DFT results

Calculations on the gas-phase dissociation Zn(CH2Ph)Cl⁻ → ZnCl + CH2Ph⁻ with ωB97M-V//ωB97X-D3(BJ) (remark: not checked against measurements) yield an E_diss at 0 K of 2.30 eV. With ωB97M-V//ωB97X-D3(BJ), we obtain for the gas-phase dissociation SiF(NHMe)⁺ → SiF + NHMe⁺ (rearranged) (remark: not checked against measurements) an E_diss at 0 K of 1.27 eV. Calculations on the NO2⁺ + H dissociation pathway of isolated HONO⁺ (parent molecule: nitrous acid) with ωB97M-V//ωB97X-D3(BJ) (remark: not checked against measurements) yield an E_diss at 0 K of 2.18 eV. With ωB97M-V//ωB97X-D3(BJ), we obtain for the gas-phase dissociation TaCl3(NMe2)⁺ → TaCl2(NMe2) + Cl⁺ (remark: not checked against measurements; a ground state's spin is unsure; spin-contaminated) an E_diss at 0 K of 11.04 eV. Calculations on the gas-phase dissociation IrF3(OH)⁻ → IrF2(OH) + F⁻ with ωB97M-V//ωB97X-D3(BJ) (remark: not checked against measurements) yield an E_diss at 0 K of 4.27 eV. With ωB97M-V//ωB97X-D3(BJ), we obtain for the unimolecular decomposition ReO3Cl⁻ → O + ReO2Cl⁻ in vacuum (remark: not checked against measurements; unsure, as CCSD(T) disagrees) an E_diss at 0 K of 5.22 eV. Calculations on the gas-phase dissociation SiHFBr⁺ → SiHF⁺ + Br with ωB97M-V//ωB97X-D3(BJ) (remark: not checked against measurements) yield an E_diss at 0 K of 4.11 eV. Calculations on the gas-phase dissociation Ir(CO)3(NO)⁻ → Ir(CO)3⁻ + NO with ωB97M-V//ωB97X-D3(BJ) (remark: not checked against measurements) yield an E_diss at 0 K of 0.76 eV.